Computed values

compound	space group	method	net moment [μB/atom]
Nb4VN5	I4/mmm	HSE	0.19
SrFeNO2	P4/mmm	GGA-PBEsol	0.39
LiSrTiH6	F-43m	r²SCAN	0.11
TiVP	Pnma	GGA-PBE	0.00